Experimentally, PtNi3 (Pm-3m) has a saturation moment per atom of 0.415 μB (Cu3Au type, 0 K, ordered state). We ran PBE on Cu3Au-type PtNi₃ and found that its magnetic moment per atom is 0.56 μ_B/atom.

We ran GFN1-xTB (tight binding) on ZrGeSi4N8 in Pm (-1.2% biaxial strain in the (001) plane) (remark: doubtful) and found that its average electron effective mass is 3.45 m₀.

We ran LDA on KTi₂CP in P4mm, tetragonal and found that its volume per atom is 20.7 Å^3/atom.

When InAlPSb in R3m, rhombohedral (+4.5% biaxial strain in the (0001) plane) is calculated with PBE, the volume per atom is 29.8 Å^3/atom.

When SnSSe in R3m is calculated with PBE+D3(BJ), the volume per atom is 22.5 Å^3/atom.

We ran PBE on an atomically thin sheet of hafnium oxide (HfO₂) and found that its calculated E_g is 4.90 eV.

When KRbFBr in Pmmm, orthorhombic is calculated with PBE+D3, the calculated minimum vertical band gap is 4.593 eV.

When scandium gallium nitride (Sc₅GaN₆) in C2/m, monoclinic (on the lattice of Sc5InN6) is calculated with r2SCAN, the calculated E_g is 0.76 eV.

When potassium lanthanum zirconium oxide (KLaZr₂O₆) in Pmma, orthorhombic (-0.75% biaxial strain in the (001) plane) is calculated with PBE (remark: doubtful), the average electron effective mass is 0.74 m₀.

We ran LDA on PbMg₅S₃Se₃ in Cm, monoclinic (at 4 GPa) and found that its volume per atom is 22.9 Å^3/atom.

When PbSnSSe in Amm2, orthorhombic is calculated with rev-vdW-DF2, the formation energy from the elements is -0.53 eV atom⁻¹.

When the In-Bi compound In₃Bi in Fm3̄m, cubic is calculated with PBE+D3(BJ), the volume per atom is 28.3 Å^3/atom.